According to r2SCAN+rVV10, a random solid solution of ZrO0.744S1.256 (P-3m1) (remark: The cell didn't keep the structure that is given, since its atoms lie 0.35 Å (rms) from their sites, so its values are those of a distorted form) has a ΔH_mix of 27.0 meV atom⁻¹, a solid-solution interaction parameter W of 0.173 eV per shared site, a mass density of 3.78 g/cm^3 and a relative volume deviation from Vegard's law of 9.3 %.
At the r2SCAN level, a random solid solution of MoTaB (I4/mcm) (remark: The cell didn't keep the structure that is given, since the atoms of one kind of site moved 0.22 Å together, so its values are those of a distorted form) shows a ΔH_mix of -37.5 meV atom⁻¹, a solid-solution interaction parameter W of -0.225 eV per shared site, a mass density of 12.41 g/cm^3 and a relative volume deviation from Vegard's law of -0.1 %.
According to r2SCAN, a random solid solution of SrTi0.75Nb0.25O3 (Pm-3m) has a ΔH_mix of -17.5 meV atom⁻¹, a solid-solution interaction parameter W of -0.466 eV per shared site, a net spin moment ms of 0.00 μB per atom, a mass density of 5.29 g/cm^3 and a relative volume deviation from Vegard's law of -0.1 %.
At the r2SCAN level, a random solid solution of Cu0.9Ag0.1AlO2 (R-3m) shows a ΔH_mix of 4.9 meV atom⁻¹, a solid-solution interaction parameter W of 0.220 eV per shared site, a mass density of 5.27 g/cm^3 and a relative volume deviation from Vegard's law of 0.0 %.
At the r2SCAN level, a random solid solution of V0.5Mo0.5B (Cmcm) shows a ΔH_mix of -7.5 meV atom⁻¹, a solid-solution interaction parameter W of -0.060 eV per shared site, a mass density of 7.24 g/cm^3 and a relative volume deviation from Vegard's law of 0.5 %.
According to r2SCAN, a random alloy of La0.9Y0.1NbO4 (C2/c) has a ΔH_mix of 3.5 meV atom⁻¹, a solid-solution interaction parameter W of 0.235 eV per shared site, a mass density of 5.82 g/cm^3 and a relative volume deviation from Vegard's law of 0.0 %.
According to r2SCAN+rVV10, a random solid solution of Ru0.267Ga0.733Sb (F-43m) has a ΔH_mix of 57.2 meV atom⁻¹, a solid-solution interaction parameter W of 0.585 eV per shared site, a mass density of 6.04 g/cm^3 and a relative volume deviation from Vegard's law of 0.2 %.
According to r2SCAN+U, a random solid solution of GdSc0.875Ti0.125O3 (Pnma) has a ΔH_mix of 1.8 meV atom⁻¹, a solid-solution interaction parameter W of 0.084 eV per shared site, a net spin moment ms of 1.38 μB per atom, a mass density of 6.69 g/cm^3 and a relative volume deviation from Vegard's law of 0.0 %.
At the r2SCAN+rVV10 level, a random solid solution of ZnSi0.5Sn0.5As2 (I-42d) shows a ΔH_mix of 11.8 meV atom⁻¹, a solid-solution interaction parameter W of 0.189 eV per shared site, a mass density of 5.20 g/cm^3 and a relative volume deviation from Vegard's law of 0.0 %.
At the r2SCAN level, a random alloy of GdTa0.375Nb0.625O4 (C2/c) shows a ΔH_mix of 0.4 meV atom⁻¹, a solid-solution interaction parameter W of 0.009 eV per shared site, a net spin moment ms of 0.00 μB per atom, a mass density of 7.58 g/cm^3 and a relative volume deviation from Vegard's law of -0.1 %.
According to r2SCAN, a random solid solution of Ni0.5Fe1.5MnAl (I4/mmm) has a ΔH_mix of 20.9 meV atom⁻¹, a solid-solution interaction parameter W of 0.222 eV per shared site, a net spin moment ms of 1.83 μB per atom, a mass density of 6.41 g/cm^3 and a relative volume deviation from Vegard's law of 0.5 %.
At the r2SCAN level, a random solid solution of In0.25Cu1.75O (Pn-3m) (remark: The cell didn't keep the structure that is given, since its atoms lie 0.33 Å (rms) from their sites and it was strained by 4%, so its values are those of a distorted form) shows a ΔH_mix of -2.9 meV atom⁻¹, a solid-solution interaction parameter W of -0.040 eV per shared site, a mass density of 6.23 g/cm^3 and a relative volume deviation from Vegard's law of 1.8 %.